Computed values

[ωB97M-V/C-PCM//B3LYP-D4] H3O⁺-mediated Si–O bond hydrolysis in Si(CH3)2(OH)–OSi(OH)3 (low-k SiCOH cluster model) in aqueous solution, 3 further explicit waters, etchant at 1 mol/L, associative path (remark: this method missed its lab check; probably too high, as the hydronium must stay beside the bond): maximum Gibbs energy rise from the reactants or any minimum to a later transition state at 25 °C = 93.4 kJ/mol, log10 of the pseudo-first-order Eyring rate constant per bond in s⁻¹ at 25 °C and 1 mol/L etchant = -3.6
[r2SCAN-D4/SMD//B3LYP-D4] aqueous cleavage of the Si-Si bond of SiH(OH)-SiH2 in the ring SiH(OH)(SiH2)3 (a cluster model of amorphous silicon) by OH⁻, 3 further explicit waters, etchant at 1 mol/L, associative path (remark: this method missed its lab check): maximum Gibbs energy rise from the reactants or any minimum to a later transition state at 25 °C = 52.6 kJ/mol, log10 of the pseudo-first-order Eyring rate constant per bond in s⁻¹ at 25 °C and 1 mol/L etchant = 3.6
[ωB97M-V/SMD//B3LYP-D4] the aqueous cleavage of the Hf-N bond of Hf(OH)3-NH2 (a cluster model of the oxidised surface of a nitride of Hf) by H2O2 (keeping its O-O bond), 3 further explicit waters, etchant at 1 mol/L, a path on which the metal first binds the new group (remark: this method missed its lab check; the metal has fewer neighbors than in many solids, so may react far more easily than its film; the metal may hold too few waters; ωB97M-V's barriers on metals are below measured ones): maximum Gibbs energy rise from the reactants or any minimum to a later transition state at 25 °C = 51.0 kJ/mol, log10 of the pseudo-first-order Eyring rate constant per bond in s⁻¹ at 25 °C and 1 mol/L etchant = 3.9
[ωB97M-V/C-PCM//B3LYP-D4] cleavage of the B–O bond in the borosilicate glass model cluster BF2–OSi(OH)3 by aqueous F⁻, 3 further explicit waters, etchant at 1 mol/L, associative path (remark: this method missed its lab check; a lower path may exist): Δ‡G at 25 °C (greatest increase from the reactants or any preceding local minimum, counting those off the path) = 138.0 kJ/mol, log10 of the pseudo-first-order Eyring rate constant per bond in s⁻¹ at 25 °C and 1 mol/L etchant = -11.4
[ωB97M-V/C-PCM//B3LYP-D4] Si-Si scission by OH⁻(aq) (Si model cluster: SiH2(SiH3)-SiH3), 3 further explicit waters, etchant at 1 mol/L, associative path (remark: this method missed its lab check): maximum Gibbs energy rise from the reactants or any minimum to a later transition state at 25 °C = 46.0 kJ/mol, log10 of the pseudo-first-order Eyring rate constant per bond in s⁻¹ at 25 °C and 1 mol/L etchant = 4.7
[ωB97M-V/C-PCM//B3LYP-D4] reaction in water of the HF2⁻ anion with the silicon nitride model compound Si(NH2)2F-NHSiH3 to break the Si–N bond, 2 further explicit waters, etchant at 1 mol/L, an alternative to the lowest path found, associative path (remark: this method missed its lab check; ωB97M-V's Si-N barriers are far below those from measured etch rates): maximum Gibbs energy rise from the reactants or any minimum to a later transition state at 25 °C = 63.6 kJ/mol
[LC-ωPBE-D3(BJ)/SMD//B3LYP-D4] the aqueous cleavage of the Si-Si bond of SiF-Si under the dimer of a nine-atom cage cut from Si(100) and capped with H (a cluster model of silicon) by HF, 3 further explicit waters, etchant at 1 mol/L, associative path (remark: this method missed its lab check): maximum Gibbs energy rise from the reactants or any minimum to a later transition state at 25 °C = 100.4 kJ/mol, log10 of the pseudo-first-order Eyring rate constant per bond in s⁻¹ at 25 °C and 1 mol/L etchant = -4.8
[ωB97M-V/SMD//B3LYP-D4] attack by H2O2, with retention of its O–O bond, that ruptures the Si–O bond of a Si(OSiH3)F2-OSiH3 cluster representing SiO2 in aqueous medium, 3 further explicit waters, etchant at 1 mol/L, an alternative to the lowest path found, associative path (remark: this method missed its lab check): maximum Gibbs energy rise from the reactants or any minimum to a later transition state at 25 °C = 77.5 kJ/mol
[PBE0-D3(BJ)/SMD//B3LYP-D4] the aqueous cleavage of the In-O bond of In(OH)F(H2O)-OIn(OH)2(H2O) (a cluster model of In2O3) by HF with H3O⁺, 3 further explicit waters, etchant at 1 mol/L, its parts already together, a path on which the metal first binds the new group (remark: this method missed its lab check; the metal has fewer neighbors than in many solids, so may react far more easily than its film; the metal may hold too few waters; ωB97M-V's barriers on metals are below measured ones; forms with a further bridge, which can be much lower, were left out): maximum Gibbs energy rise from the reactants or any minimum to a later transition state at 25 °C = 39.8 kJ/mol, common logarithm of the transition-state theory (TST) rate per bond per second with 1 molar pre-associated etchant at 25 °C = 5.8
[PBE0-D3(BJ)/SMD//B3LYP-D4] Si–N bond cleavage by H3PO4 together with H3O⁺ in the silicon nitride cluster model Si(NHSiH3)2(OH)-NHSiH3 in aqueous solution, 3 further explicit waters, etchant at 1 mol/L, its parts already together, a second alternative to the lowest path found, associative path (remark: this method missed its lab check; ωB97M-V's Si-N barriers are far below those from measured etch rates): maximum Gibbs energy rise from the reactants or any minimum to a later transition state at 25 °C = 42.7 kJ/mol
[PBE0-D3(BJ)/SMD//B3LYP-D4] oxidation of the Ge–Ge bond in the germanium cluster model GeH(GeH3)(OH)–GeH3 by peracetic acid in aqueous solution, 3 further explicit waters, etchant at 1 mol/L, multistep oxidation (remark: this method missed its lab check; ωB97M-V's barriers for Ge and SiGe are far above those from measured etch rates): maximum Gibbs energy rise from the reactants or any minimum to a later transition state at 25 °C = 93.6 kJ/mol, log10 of the pseudo-first-order Eyring rate constant per bond in s⁻¹ at 25 °C and 1 mol/L etchant = -3.6
[LC-ωPBE-D3(BJ)/SMD//B3LYP-D4] aqueous-phase Ga–O bond scission by HF + H3O⁺ in the Ga2O3 model cluster Ga(OH)F(H2O)-OGa(OH)2(H2O), 3 further explicit waters, etchant at 1 mol/L, its parts already together, an alternative to the lowest path found, a path on which the metal first binds the new group (remark: this method missed its lab check; the metal has fewer neighbors than in many solids, so may react far more easily than its film; the metal may hold too few waters; ωB97M-V's barriers on metals are below measured ones; forms with a further bridge, which can be much lower, were left out): maximum Gibbs energy rise from the reactants or any minimum to a later transition state at 25 °C = 47.6 kJ/mol
[ωB97M-V/C-PCM//B3LYP-D4] aqueous-phase reaction of HF2⁻ with the hydrogen-terminated Si10 cage that cleaves the SiH-Si bond at a corner representing the (111) surface, 3 further explicit waters, etchant at 1 mol/L, associative path (remark: this method missed its lab check; a lower path may exist): maximum Gibbs energy rise from the reactants or any minimum to a later transition state at 25 °C = 118.5 kJ/mol, log10 of the pseudo-first-order Eyring rate constant per bond in s⁻¹ at 25 °C and 1 mol/L etchant = -8.0
[PBE0-D3(BJ)/SMD//B3LYP-D4] cleavage of the Si–N bond of the silicon nitride cluster model Si(NH2)2F-NHSiH3 by H2SO4 in aqueous solution, 3 further explicit waters, etchant at 1 mol/L, its parts already together, a second alternative to the lowest path found, associative path (remark: this method missed its lab check; the vibrations don't confirm a saddle; ωB97M-V's Si-N barriers are far below those from measured etch rates): maximum Gibbs energy rise from the reactants or any minimum to a later transition state at 25 °C = 37.6 kJ/mol
[r2SCAN-D4/SMD//B3LYP-D4] aqueous cleavage of the Si-Si bond of SiF-Si under the dimer of a nine-atom cage cut from Si(100) and capped with H (a cluster model of silicon) by F⁻, 3 further explicit waters, etchant at 1 mol/L, an alternative to the lowest path found, associative path (remark: this method missed its lab check; rough, as a constrained structure stands in for a saddle): maximum Gibbs energy rise from the reactants or any minimum to a later transition state at 25 °C = 63.5 kJ/mol
[PBE0-D3(BJ)/SMD//B3LYP-D4] HF-induced splitting of SiH(GeH3)2-GeH3 (SiGe model cluster) at its Si–Ge bond under aqueous conditions, 3 further explicit waters, etchant at 1 mol/L, associative path (remark: this method missed its lab check; ωB97M-V's barriers for Ge and SiGe are far above those from measured etch rates): maximum Gibbs energy rise from the reactants or any minimum to a later transition state at 25 °C = 110.5 kJ/mol, log10 of the pseudo-first-order Eyring rate constant per bond in s⁻¹ at 25 °C and 1 mol/L etchant = -6.6